DFT results

Compound  System  Theory  Remark  Isotropic ¹¹⁵In hyperfine coupling a [MHz]  Axial ¹¹⁵In hyperfine coupling b (A∥ = a + 2b) [MHz]
cubic In2O3  N incorporated on the O sublattice paired with Mg incorporated on the In sublattice (N(O)–Mg(In)), charge +2, spin 1, on the In site with 6 O at a mean 2.19 Å, about C1 symmetry, nucleus: In with 5 O at 2.10 to 2.18 Å and 1 N at 2.51 Å, 2.51 Å from the atom with the most spin  r2SCAN on HSE06 geometries  the isotropic part lacks core polarization  -5.16  6.26